First-principles data

At the rVV10 level, PdPtTe4O10 (space group P-1) shows a bulk modulus of 46 GPa. According to DFT-PBEsol, CoAg (space group P3m1) (under biaxial strain of -1.5% in the (0001) plane) has an out-of-plane strain normal to (0001) of 1.188 %.